Relaxed structures from a DFT study of an extra O atom in amorphous Ru50Zr50

They can include metastable forms, forms that only their symmetry keeps from distorting, and reference structures, such as a clean host or a free molecule. Many lattices were held, and may come from another functional. Learned potentials proposed many of the starting structures, and made any amorphous part.

A cell of the glass after its guest was taken out (50 Ru and 50 Zr atoms), relaxed in r2SCAN:
100
Lattice="11.9728 0.0445 0.1348 0.0489 12.4538 0.1073 0.1389 0.1092 12.2184" pbc="T T T"
Ru 2.684 5.104 0.152
Zr 0.12 5.903 0.196
Ru 7.582 11.985 0.415
Zr 10.297 0.167 0.524
Ru 3.788 12.469 0.597
Ru 0.616 3.167 0.821
Zr 9.289 7.299 0.755
Ru 7.224 9.255 0.888
Zr 1.189 0.632 1.267
Zr 3.695 2.6 1.6
Ru 4.795 8.592 1.584
Ru 8.592 1.975 1.669
Zr 7.72 4.535 1.716
Zr 0.054 8.671 1.723
Zr 2.734 10.426 2.028
Zr 4.43 5.716 2.061
Ru 2.121 7.315 2.295
Zr 5.704 12.075 2.309
Zr 8.914 10.417 2.434
Ru 6.177 2.656 2.595
Zr 10.653 3.708 2.68
Ru 11.613 11.081 2.693
Ru 10.998 6.368 2.761
Zr 1.566 4.742 2.888
Ru 10.648 1.091 3.046
Zr 7.156 7.699 3.008
Ru 3.219 0.506 3.373
Ru 1.07 2.347 3.743
Ru 3.52 3.285 4.043
Ru 6.458 10.293 4.014
Zr 4.141 8.28 4.087
Ru 10.492 8.876 4.096
Zr 8.073 0.421 4.18
Ru 1.613 9.499 4.416
Ru 8.563 3.249 4.487
Zr 6.132 4.637 4.511
Zr 0.92 12.114 4.493
Ru 3.574 5.941 4.819
Zr 9.217 6.169 4.82
Zr 0.611 7.099 4.801
Zr 5.253 1.46 4.907
Ru 10.24 11.608 4.951
Zr 3.924 11.118 5.219
Ru 11.392 4.712 5.263
Ru 6.468 7.272 5.332
Zr 8.361 9.569 5.546
Zr 10.744 2.07 5.612
Zr 1.908 4.476 6.109
Zr 2.423 1.379 6.329
Ru 4.719 3.638 6.432
Ru 6.52 11.9 6.419
Zr 11.549 9.877 6.534
Ru 5.586 9.209 6.669
Zr 7.453 2.326 6.826
Zr 2.887 8.524 6.846
Ru 7.252 4.951 6.916
Ru 10.671 7.277 6.896
Ru 11.918 0.239 7.094
Zr 4.881 6.151 7.32
Ru 1.889 10.851 7.428
Zr 9.129 11.921 7.426
Zr 9.758 4.498 7.519
Zr 8.132 7.492 7.7
Ru 4.664 1.38 7.777
Ru 0.206 5.507 7.892
Ru 9.662 1.812 8.259
Zr 4.401 11.225 8.346
Ru 2.773 3.468 8.368
Zr 0.183 2.593 8.491
Ru 7.321 10.251 8.573
Ru 9.961 9.462 8.66
Ru 2.169 0.658 8.828
Zr 0.624 8.727 9.203
Zr 6.896 0.448 9.301
Zr 5.436 3.591 9.342
Ru 7.017 5.886 9.327
Zr 5.681 8.425 9.325
Zr 2.284 5.938 9.433
Ru 3.143 8.757 9.43
Ru 7.985 3.417 9.545
Zr 11.443 11.891 9.644
Zr 10.419 6.418 9.914
Ru 4.594 0.788 10.435
Ru 0.468 4.318 10.461
Ru 4.551 6.156 10.479
Ru 8.234 8.01 10.521
Ru 9.088 1.076 10.694
Zr 2.372 11.342 10.807
Zr 2.673 2.628 10.884
Zr 8.916 10.531 10.915
Ru 0.339 1.383 11.051
Ru 10.979 8.644 11.315
Ru 8.343 5.318 11.447
Zr 5.597 10.774 11.549
Zr 10.129 3.379 11.608
Ru 0.202 10.672 11.885
Zr 6.703 2.099 12.001
Zr 3.061 7.982 12.01
Zr 6.334 7.036 12.083
Ru 5.544 4.364 12.224

A cell of the glass after its guest was taken out (50 Ru and 50 Zr atoms), relaxed in r2SCAN:
100
Lattice="11.9728 0.0445 0.1348 0.0489 12.4538 0.1073 0.1389 0.1092 12.2184" pbc="T T T"
Ru 2.681 5.103 0.149
Zr 0.117 5.901 0.195
Ru 7.554 11.995 0.352
Zr 10.291 0.174 0.527
Ru 3.786 12.452 0.608
Ru 0.625 3.169 0.82
Zr 9.284 7.298 0.753
Ru 7.228 9.284 0.911
Zr 1.191 0.636 1.27
Zr 3.701 2.597 1.596
Ru 4.792 8.604 1.593
Ru 8.591 1.969 1.671
Zr 7.728 4.552 1.731
Zr 12.019 8.707 1.857
Zr 2.726 10.425 2.033
Zr 4.433 5.713 2.062
Ru 2.118 7.314 2.301
Zr 5.727 12.064 2.278
Zr 8.922 10.433 2.44
Ru 6.184 2.666 2.586
Zr 10.66 3.694 2.682
Ru 11.628 11.073 2.689
Ru 10.991 6.357 2.755
Zr 1.568 4.739 2.887
Zr 7.157 7.716 3.013
Ru 10.641 1.08 3.056
Ru 3.222 0.5 3.372
Ru 1.076 2.339 3.752
Ru 3.529 3.283 4.037
Ru 6.467 10.317 4.013
Zr 4.136 8.278 4.092
Ru 10.491 8.871 4.101
Zr 8.079 0.426 4.19
Ru 1.611 9.5 4.421
Ru 8.564 3.246 4.486
Zr 6.134 4.632 4.512
Zr 0.92 12.116 4.495
Ru 3.565 5.936 4.815
Zr 9.215 6.168 4.813
Zr 0.613 7.101 4.804
Zr 5.258 1.449 4.884
Ru 10.245 11.598 4.957
Zr 3.924 11.114 5.218
Ru 11.388 4.713 5.261
Ru 6.464 7.262 5.333
Zr 8.363 9.569 5.549
Zr 10.748 2.071 5.615
Zr 1.899 4.475 6.108
Zr 2.43 1.381 6.332
Ru 4.71 3.625 6.424
Ru 6.521 11.908 6.431
Zr 11.553 9.88 6.537
Ru 5.6 9.216 6.647
Zr 7.444 2.317 6.827
Ru 7.247 4.942 6.917
Ru 10.661 7.275 6.895
Zr 2.904 8.532 6.865
Ru 11.924 0.243 7.096
Zr 4.869 6.123 7.307
Ru 1.89 10.851 7.437
Zr 9.131 11.916 7.431
Zr 9.751 4.499 7.514
Zr 8.127 7.479 7.693
Ru 4.67 1.385 7.796
Ru 0.198 5.511 7.897
Ru 9.661 1.81 8.25
Ru 2.77 3.475 8.366
Zr 4.407 11.227 8.354
Zr 0.181 2.596 8.498
Ru 7.315 10.241 8.576
Ru 9.952 9.445 8.657
Ru 2.177 0.661 8.835
Zr 0.61 8.717 9.188
Zr 6.91 0.435 9.315
Zr 5.43 3.584 9.332
Ru 7.02 5.884 9.33
Zr 5.66 8.4 9.281
Zr 2.284 5.942 9.43
Ru 7.987 3.425 9.542
Ru 3.135 8.772 9.454
Zr 11.459 11.897 9.639
Zr 10.399 6.419 9.914
Ru 4.62 0.754 10.46
Ru 0.47 4.321 10.461
Ru 4.549 6.154 10.482
Ru 8.198 8.049 10.533
Ru 9.109 1.113 10.691
Zr 2.37 11.347 10.82
Zr 2.684 2.611 10.877
Zr 8.945 10.538 10.924
Ru 0.336 1.393 11.055
Ru 10.974 8.636 11.311
Ru 8.332 5.332 11.453
Zr 5.599 10.715 11.511
Zr 10.13 3.399 11.614
Ru 0.186 10.674 11.882
Zr 6.72 2.135 11.992
Zr 3.059 7.973 12.02
Zr 6.325 7.061 12.085
Ru 5.542 4.383 12.233

A cell of the glass with one added O atom (1 O, 50 Ru and 50 Zr atoms), relaxed in r2SCAN:
101
Lattice="11.9728 0.0445 0.1348 0.0489 12.4538 0.1073 0.1389 0.1092 12.2184" pbc="T T T"
Ru 2.762 5.08 0.202
Zr 0.182 5.763 0.275
Ru 7.542 12.044 0.267
Zr 9.363 7.437 0.536
Zr 10.188 0.409 0.651
Ru 3.75 12.395 0.671
Ru 0.696 3.153 0.841
Ru 7.267 9.358 0.924
Zr 1.168 0.64 1.387
Zr 3.731 2.566 1.604
Ru 8.562 2.138 1.718
Zr 7.823 4.683 1.653
Ru 4.846 8.615 1.667
Zr 12.014 8.701 1.915
Zr 4.48 5.678 2.113
Zr 2.738 10.411 2.162
Zr 5.774 12.017 2.224
Ru 2.116 7.301 2.334
Zr 9.045 10.426 2.391
Ru 6.192 2.77 2.528
Zr 10.69 3.63 2.682
Ru 10.877 6.355 2.68
Ru 11.719 11.025 2.823
Zr 1.594 4.71 2.922
Zr 7.204 7.769 2.987
Ru 10.614 1.021 3.165
Ru 3.233 0.459 3.425
Ru 1.093 2.332 3.816
Ru 3.567 3.239 4.044
Ru 6.453 10.383 4.05
Ru 10.495 8.817 4.119
Zr 8.095 0.362 4.217
Zr 4.151 8.247 4.151
Ru 8.567 3.229 4.506
Zr 6.181 4.597 4.5
Ru 1.616 9.476 4.51
Zr 0.939 12.108 4.601
Zr 9.15 6.143 4.741
Zr 5.295 1.41 4.807
Ru 3.574 5.879 4.781
Zr 0.618 7.075 4.853
Ru 10.237 11.509 5.035
Ru 11.365 4.705 5.22
Ru 6.449 7.233 5.317
Zr 3.93 11.083 5.304
Zr 8.358 9.542 5.535
Zr 10.749 2.054 5.646
Zr 1.888 4.396 6.067
Zr 2.484 1.354 6.394
Ru 4.715 3.557 6.405
Ru 6.48 11.906 6.507
Zr 11.552 9.792 6.617
Ru 5.633 9.236 6.653
Zr 7.413 2.273 6.831
Ru 10.434 7.147 6.787
Ru 7.179 4.929 6.965
Zr 2.908 8.546 6.961
Ru 11.922 0.218 7.133
Zr 4.803 6.068 7.252
Zr 9.679 4.464 7.454
Ru 1.853 10.827 7.533
Zr 9.128 11.841 7.466
Zr 8.006 7.504 7.736
Ru 0.124 5.315 7.81
Ru 4.689 1.367 7.87
Ru 0.619 7.92 8.089
Ru 9.631 1.786 8.233
Ru 2.732 3.51 8.366
Zr 4.329 11.213 8.448
Zr 0.16 2.599 8.513
Ru 7.236 10.193 8.599
Ru 9.948 9.347 8.716
Ru 2.175 0.652 8.89
Zr 6.916 0.38 9.336
Zr 5.428 3.546 9.29
Ru 6.883 5.881 9.341
Zr 5.407 8.359 9.278
Zr 2.161 6.098 9.36
Ru 7.989 3.432 9.55
Ru 2.851 8.991 9.661
Zr 11.414 12.122 9.699
Zr 10.489 6.474 9.844
Ru 0.538 4.307 10.44
Ru 4.44 6.095 10.445
Zr 0.172 9.051 10.369
Ru 4.659 0.709 10.538
Ru 7.904 8.288 10.552
Ru 9.1 1.239 10.708
Zr 2.729 2.606 10.87
Zr 9.081 10.573 10.978
Zr 2.308 11.443 10.987
Ru 0.358 1.46 11.124
Ru 8.394 5.493 11.326
Zr 5.641 10.63 11.451
Zr 10.137 3.515 11.584
O 11.315 7.499 11.574
Zr 6.738 2.199 11.976
Zr 6.29 7.081 12.091
Zr 3.171 7.95 12.096
Ru 5.563 4.42 12.169
Ru 11.858 11.001 12.194

A cell of the glass after its guest was taken out (50 Ru and 50 Zr atoms), relaxed in r2SCAN:
100
Lattice="11.9728 0.0445 0.1348 0.0489 12.4538 0.1073 0.1389 0.1092 12.2184" pbc="T T T"
Ru 2.726 5.098 0.202
Zr 0.159 5.831 0.236
Ru 7.544 12.046 0.26
Zr 9.382 7.467 0.526
Zr 10.189 0.396 0.641
Ru 3.734 12.391 0.67
Ru 0.669 3.185 0.817
Ru 7.29 9.364 0.917
Zr 1.162 0.66 1.373
Zr 3.734 2.57 1.597
Ru 8.569 2.144 1.718
Zr 7.822 4.683 1.653
Ru 4.847 8.62 1.664
Zr 0.073 8.643 1.805
Zr 4.486 5.681 2.103
Zr 2.74 10.427 2.168
Zr 5.767 12.011 2.218
Ru 2.144 7.303 2.351
Zr 9.051 10.44 2.407
Ru 6.189 2.763 2.525
Zr 10.691 3.622 2.677
Ru 10.903 6.347 2.662
Ru 11.712 11.026 2.825
Zr 1.59 4.722 2.895
Zr 7.215 7.779 2.967
Ru 10.611 1.012 3.164
Ru 3.231 0.461 3.424
Ru 1.09 2.337 3.803
Ru 3.564 3.244 4.036
Ru 6.449 10.385 4.049
Ru 10.476 8.821 4.111
Zr 8.09 0.368 4.222
Zr 4.166 8.251 4.153
Ru 8.57 3.225 4.503
Zr 6.181 4.597 4.502
Ru 1.63 9.478 4.52
Zr 0.94 12.116 4.601
Zr 9.158 6.144 4.726
Zr 5.292 1.41 4.803
Ru 3.571 5.88 4.777
Zr 0.62 7.075 4.855
Ru 10.232 11.508 5.038
Ru 11.365 4.707 5.209
Ru 6.462 7.233 5.311
Zr 3.933 11.086 5.315
Zr 8.352 9.533 5.536
Zr 10.752 2.059 5.646
Zr 1.888 4.382 6.054
Zr 2.489 1.353 6.408
Ru 4.705 3.554 6.41
Ru 6.473 11.902 6.517
Zr 11.551 9.803 6.62
Ru 5.638 9.227 6.668
Zr 7.412 2.274 6.835
Ru 10.444 7.16 6.759
Ru 7.184 4.925 6.961
Zr 2.904 8.537 6.963
Ru 11.918 0.222 7.134
Zr 4.804 6.064 7.25
Zr 9.684 4.477 7.457
Ru 1.878 10.834 7.5
Zr 9.124 11.834 7.471
Zr 8.009 7.497 7.734
Ru 0.14 5.315 7.801
Ru 4.689 1.373 7.877
Ru 0.598 7.925 8.107
Ru 9.631 1.781 8.227
Ru 2.717 3.533 8.379
Zr 0.156 2.585 8.531
Zr 4.336 11.216 8.457
Ru 7.237 10.183 8.603
Ru 9.946 9.324 8.722
Ru 2.182 0.649 8.902
Zr 6.92 0.376 9.344
Zr 5.436 3.546 9.289
Zr 5.4 8.348 9.288
Ru 6.888 5.886 9.355
Zr 2.12 6.146 9.395
Ru 8.007 3.45 9.561
Ru 2.835 9.013 9.659
Zr 11.449 12.045 9.68
Zr 10.472 6.439 9.801
Ru 0.504 4.337 10.441
Ru 4.419 6.08 10.449
Zr 0.156 8.954 10.44
Ru 4.667 0.716 10.549
Ru 7.927 8.273 10.559
Ru 9.131 1.233 10.686
Zr 2.72 2.613 10.864
Zr 9.088 10.565 10.984
Zr 2.3 11.42 10.992
Ru 0.344 1.445 11.112
Ru 8.415 5.525 11.359
Zr 5.646 10.624 11.457
Zr 10.134 3.515 11.595
Zr 6.757 2.2 11.975
Zr 6.289 7.09 12.092
Zr 3.144 7.96 12.092
Ru 5.552 4.419 12.172
Ru 11.835 10.942 12.192
